Calculated properties

Task: estimate the r2SCAN+rVV10 result for Ag₂₅Bi₃O₁₈ (P-3).
Answer: total magnetic moment per atom 0.00 Bohr magnetons per atom

Task: estimate the a calculation of effective masses (r2SCAN on HSE06's structure, without spin-orbit coupling) result for InAlTe₃ (Cc).
Answer: splitting between the top two valence bands at the VBM 0.63 eV

Q: What does r2SCAN give for Ag2CdSiTe4 (I-42m) (temperature: 300)?
A: The c-axis lattice thermal conductivity at 300 K from the Boltzmann transport equation with r2SCAN is 0.87 W/mK.

Q: What does HSE06 give for Ca3Al3TaSi2O14 (P321)?
A: The volume is 11.9 A^3/atom.

Q: What does r2SCAN+rVV10 give for Mg₂CdO₃(10-12) (P-3m1)?
A: The ionization potential (IP) is 5.28 eV.

Q: What does Eliashberg theory (on r2SCAN's linear response, with PBEsol's spin-orbit correction) give for mitrofanovite Pt3Te4 (R-3m)?
A: The Sommerfeld coefficient γ (r2SCAN, SOC-corrected where applicable) is 7.07 mJ/(mol K²), the anisotropic Eliashberg T_c (r2SCAN, with any spin-orbit correction) is 0.0 K, the electron-phonon mass enhancement parameter λ is 0.31, the superconducting transition temperature from isotropic Eliashberg theory is 0.0 K, the λ⟨ω²⟩ (r2SCAN, with any SOC correction) is 51 meV² and the α²F-weighted log-average phonon energy from r2SCAN, including any correction for SOC is 10.0 meV.

Q: What does HSE06 give for Sc2CBr2 (R-3m) (level: amset-hse06, length: 12, thickness: 3, oxide: 0.7, gates: 2, supply: 0.6, off: -8)?
A: The smaller of the electron and hole polar-phonon scattering rates is 40.2 per ps.

Task: estimate the r2SCAN+rVV10 result for Ca₂CuBe₂P₃ (P6₃/mmc).
Answer: volumetric mass density 3.12 g/cm^3, E_hull (compound itself excluded from the hull) 26 meV/atom, atomisation energy per atom 4.26 eV per atom and DOS at the Fermi level 0.05 per eV per atom